DFT results

Substitutional As complexed with substitutional Zn in Si (charge 0, spin 1/2, about Cs symmetry, nucleus: Si with 3 Si at 2.33 to 2.36 Å and 1 Zn at 2.41 Å, with the most spin, mean of 2 alike) was studied in DD-PBE0 on HSE06 geometries, where its net spin within the atom's Voronoi cell equals 0.142 electrons.